## In$_2$ZnSc (space group P4/mmm)
DFT-PBEsol results
frequency of the lowest Γ-point optical mode (negative values denote imaginary frequencies): 88.79 cm⁻¹
phonon-induced electrical resistivity parallel to the basal plane at 300 K: 10.23 μΩ cm
c-axis electron-phonon resistivity at 300 K: 10.32 μΩ cm
electron-phonon coupling strength λ: 0.227
electron mean free path (EMFP) at 300 K: 15.79 nm

## Cu$_2$Ir (space group P$\bar{3}$m1)
DFT (LDA) results
calculated bandgap energy: 0.00 eV

## Sc2Au2CdCu (space group I4/mmm, no. 139)
r²SCAN+SOC results
density of states N(E) averaged over approximately E$_F$ ± 0.4 eV: 0.295 states/eV per atom

## ZnPb$_4$S$_3$Se$_2$ (space group I4mm), on the lattice of Pb4CdS3Se2
DFT-r2SCAN results
average nearest-neighbour interatomic distance: 2.658 Å
avg. NN distance at the Zn site (6 neighbors): 2.807 Å

## Cs2AlVTe4 (space group C2)
DFT-r2SCAN results
enthalpy of formation: -0.94 eV/atom

## Mn$_2$TbB$_2$ (space group I4/mmm)
DFT-PBEsol results
remark: not the ground state
frequency of the lowest Γ-point optical mode (negative values denote imaginary frequencies): 167.1 cm⁻¹

## monoclinic Gd$_2$O$_3$ (space group C2/m)
DFT-r2SCAN results
net spin moment: 2.80 μB per atom

## Nb2AuC (space group R-3m), +1.5% biaxial strain in the (10-10) plane, other dimensions held
DFT-r2SCAN results
average nearest-neighbour interatomic distance: 2.375 Å
shortest Nb nearest-neighbour distance: 2.179 Å
longest Nb bond length in the first coordination shell: 2.194 Å

## CuSi (space group Immm)
AM05 results
density of states N(E) averaged over approximately E$_F$ ± 0.2 eV: 0.254 states/eV per atom
mean Fermi speed: 8.632 10⁵ m/s

## Ba2SnGe (space group Amm2)
DFT-r2SCAN results
remark: doubtful
electron-phonon coupling strength λ: 0.160
electron mean free path (EMFP) at 300 K: 11.86 nm

## Rb2CaMgF6 (space group Fm-3m)
rev-vdW-DF2 results
electron effective mass m*: 0.48 m0

## InAu$_2$Y$_3$ (space group P4/mmm), -2% biaxial strain in the (100) plane
PET-OMat-S (machine-learned potential) results
frequency of the lowest Γ-point optical mode (negative values denote imaginary frequencies): 45.62 cm⁻¹